According to r2SCAN, Zr₁₂O₄N₉ in #166 has a formation energy of -2.20 eV atom⁻¹.

According to r2SCAN, Hf₅Sb₄ in #193 has a formation energy of -0.50 eV atom⁻¹.

According to r2SCAN, Zr₄Nb₄Si₈Sb₄Se₃S in #99 has a formation energy of -0.84 eV atom⁻¹.

At the r2SCANh level, Cu₈HgCd₁₅In₇BS₃₂ in #1 shows a formation energy of -0.71 eV atom⁻¹.

According to r2SCAN, Pd₈Zn₄Al₄H in #99 (non-spin-polarized) has a formation energy of -0.63 eV atom⁻¹.

At the r2SCAN+rVV10 level, KYZnTe₃ in #63 shows a formation energy of -1.27 eV atom⁻¹.

Experimentally, MoO2 (P21/c) has a formation enthalpy of -142.8 kcal/mol. According to HSE06+D3, molybdenum dioxide (MoO₂) in #194 has a formation energy of -1.80 eV atom⁻¹.

At the r2SCAN level, GdGa₁₈B₅N₂₄ in #1 shows a formation energy of -0.63 eV atom⁻¹.